First-principles data

compound  space group  case  theory  remark  result
(110) Sb2 Sn1 Zn1 surface  No. 122  9.0 Å film  HSE06  -  electron affinity 4.3 eV
F1 H4 P1  No. 186  Se-for-F substitution (Se_F), 1 in 6  PW91  -  net spin moment of the cell 1 μB; largest spin moment on one atom 0.368 μB
S4 Ta1 W1  No. 164  neutral S-on-W antisite (S_W), 48-atom cell  PBE+D3(BJ)  -  mean outward shift of the defect site's first shell of neighbours 0.055 Å; largest shift of a host atom 0.122 Å
BaEuTi2O6  I-42m  -  LDA  doubtful: the cell and its end members may not have kept one structure  energy of mixing from EuTiO3 and BaTiO3 in the I4/mcm structure 17.44 meV/atom
ScInAlN3  P3m1  neutral Sc vacancy, 24-atom cell, from the pure elements  MACE-MPA-0 (machine-learned potential)  -  formation energy 7.2 eV
Cu3 S3 Se1 Ta1  No. 160  -  PBEsol  -  volume 21 Å³ per atom
LiAlS2  R3m  -  PBEsol  -  volume 20 Å³ per atom
Ag2 In5  No. 12  neutral interstitial C (C_i), 28-atom cell  r2SCAN+SOC  -  density of states within about 0.4 eV of the Fermi level 0.374 states/eV per atom
Ga1 In3 Se2 Te2  No. 156  Pb-for-In substitution (Pb_In) (next to 1 In and 3 Se), 1 in 12  LDA  doubtful: the moment doesn't fit the electron count, so bands are partly filled on this k-mesh  net spin moment of the cell 0.557 μB; largest spin moment on one atom 0.067 μB
Fe3CoPdNi  Amm2  (010) surface, 7.3 Å film  LDA  -  net magnetic moment 1.8 μB per atom
(11-20) Lu1 O1 Rb1 S1 surface  No. 160  7.4 Å film  PBE  -  surface energy 0.2 J/m²
Ag1 Al4 Ga2 Hf4 Zn1  No. 2  -  PBE  -  formation energy -0.4 eV per atom